Compound  Space group  Case  Method  Remark  Result
B–O bond breaking by H2PO4⁻(aq) in the B(OH)2-OSi(OH)3 cluster model of borosilicate glass  -  3 additional explicit water molecules, 1 M etchant, associative pathway, not the lowest path found  ωB97M-V/C-PCM//B3LYP-D4  this method missed its lab check  Gibbs free energy barrier at 25 °C (largest rise from the reactants or any preceding minimum) 47.9 kJ/mol
wurtzite ZnO  #186  Ca incorporated on the Zn sublattice, Δμ_i = 0 for all elements, relative to the elemental phases  r2SCAN with HSE06 band edges  not checked against measurements  formation energy ΔE_f with the Fermi level at the center of the bandgap -2.52 eV; q minimizing the formation energy E_f(q) at E_F = E_g/2 above the VBM 0.00 e
W in place of one Cu atom 5.4 Å below the Cu(100) surface  -  -  rev-vdW-DF2  -  h_W above the clean-surface top atomic plane -5.31 Å; off-centre displacement of the tungsten atom 0.04 Å; r(W–nearest Cu) 2.57 Å; Bader effective charge of W 0.50 e; maximum displacement of the host atoms 0.12 Å
gaseous HfF4(py)⁺  -  doublet, in loosely held pieces, cation of: tetrafluoro(pyridine)hafnium  ωB97X-D3(BJ)  -  zero-point vibrational energy (ZPVE) 2.625 eV
elementary step C2H2_ad → 2 CH_ad on Rh(111) with a B precoverage of 23.8 × 10¹⁴ atoms/cm²  -  simulation cell of 1.01 nm² in the surface plane  harmonic transition-state theory on optB88-vdW//rev-vdW-DF2  the same calculation in rev-vdW-DF2 missed its lab check on clean surfaces' barriers; the surface itself rearranges; the layer rearranges into a lower form than its reference; the layer has a lower arrangement that the search missed; counts from the reactant's rearranged layer; the top may be too high, as its layer is in a higher form than the reactant's  decadic logarithm of the forward rate coefficient in s⁻¹ at 200 °C 1.9; decadic logarithm of the forward rate coefficient in s⁻¹ at 300 °C 3.8; decadic logarithm of the forward rate coefficient in s⁻¹ at 400 °C 5.1; log10 of the site-normalized backward rate constant in s⁻¹ at unit coverages, 300 °C 4.6
diamond cubic Si  Fd-3m  Zn on Si's site next to interstitial Fe, charge -1, spin 3/2, about C3v symmetry, nucleus: Si with 4 Si at 2.35 to 2.36 Å, 4.61 Å from the atom with the most spin, mean of 3 alike  hybrid DFT (HSE06)  -  N↑ − N↓ in the atom's Voronoi cell 0.005 electrons; integrated s spin density inside the atomic PAW sphere 0.001 electrons; PAW-sphere p spin population of the atom 0.003 electrons
CCHCHCCC(a) → CCHCHCC(a) + C(a) on the ruthenium (10-11) surface  -  -  r2SCAN+rVV10//rev-vdW-DF2  the same calculation in rev-vdW-DF2 missed its lab check  reaction barrier measured from the adsorbed reactant 1.17 eV
α-quartz SiO2  P3221  As on O's site, charge +1, atom: O with 2 Si at 1.66 to 1.67 Å, 2.6 Å from the defect  HSE06 ΔSCF on r2SCAN geometries  such values missed their lab check; the ground state's spin is unsure  O 1s core-level shift relative to the perfect crystal 1.10 eV
amorphous ternary oxide containing indium and zinc in a mole ratio of 1 to 1  -  O atom (of a hydroxyl; neighbours Zn at 1.96 Å (which has 4 O), Zn at 2.03 Å (5 O), Zn at 2.04 Å (4 O); H at 1.031 Å; 1.03 Å from the defect) at interstitial H (charge -1; as a hydroxyl; nearest metals Zn at 2.5 Å, Zn at 2.6 Å, Zn at 2.7 Å, In at 2.8 Å and Zn at 3.0 Å)  HSE06 ΔSCF on r2SCAN geometries  a learned potential made the glass; it may ionize in a larger cell; metals trap two of the electrons, and in HSE06 such forms are almost never as stable as charge +1; includes a lasting rearrangement of the glass; without the cell's charged background, about 0.2 eV higher per unit of positive charge  O 1s chemical shift in binding energy, referenced to the average of all O sites in the defect-free film 0.86 eV
an isolated pair of neutral Ti and Zn atoms  -  lowest electronic state found  scalar-relativistic r2SCAN  -  E(HOMO) at a distance of 1.1 Å -3.65 eV; E(HOMO) at a distance of 1.2 Å -3.20 eV; E(HOMO) at a distance of 1.3 Å -2.83 eV; E(HOMO) at a distance of 1.4 Å -3.74 eV; E(HOMO) at a distance of 1.5 Å -3.72 eV; E(HOMO) at a distance of 1.6 Å -3.71 eV
one Pt atom on unsupported monolayer h-BN with one missing N atom  -  -  HSE06+rVV10 on r2SCAN+rVV10 geometries  not checked against measurements; leaving the opening costs more  crossing barrier from the upper face to the lower face, with the landed adatom as initial state 4.17 eV; E_a for penetration of the sheet from below, from the landing site 4.17 eV
gas-phase reaction GaH2(OEt) → GaH(OEt) + H  -  -  PBE0-D3(BJ)  not checked against measurements  bond-breaking enthalpy at 298 K 318.1 kJ/mol; ΔrS(298 K, 1 bar) 119 J/(mol K)